Computed values

a bilayer of α-In2Se3-type In2S3 (fourfold side up) on α-In2Se3-type In2S3 (fourfold side down) midway between AbBcA BaCcB and AbBcA CbAaC stacking, under a vertical pressure of 1 GPa, sites lettered from the bottom, anions in capitals / rev-vdW-DF2 (remark: not checked against measurements; a layer's own planes slip at some shifts, so it may keep its form only by symmetry) / energy (enthalpy) relative to AbBcA BaCcB stacking 33.95 meV per unit cell / interlayer spacing d (between the facing atomic planes) 2.874 Å